{"compound": "CrB-type VB", "space_group": "Cmcm", "system": "-2.25% uniaxial strain along [100]", "method": "GGA-PBEsol", "density of states within about 0.2 eV of the Fermi level [states/eV per atom]": 0.307, "mean Fermi velocity [10⁵ m/s]": 4.160, "energy relative to the unstrained cell [meV/atom]": 6.907, "uniaxial stress, positive in tension [GPa]": -10.86}
{"compound": "Ag2CoAl3", "space_group": "P3m1, #156", "method": "r²SCAN", "remark": "doubtful", "density of states within about 0.2 eV of the Fermi level [states/eV per atom]": 0.295}